[DD-PBE0 on HSE06 geometries] aluminium nitride, Ca dopant on an Al site complexed with a Zr dopant on an Al site (Ca_Al–Zr_Al), charge -1, spin 1/2, about Cs symmetry: combined contribution of all aluminum atoms to the net spin magnetisation = 0.18 electrons, combined contribution of all calcium atoms to the net spin magnetisation = 0.03 electrons, combined contribution of all nitrogen atoms to the net spin magnetisation = 0.26 electrons, combined contribution of all zirconium atoms to the net spin magnetisation = 0.54 electrons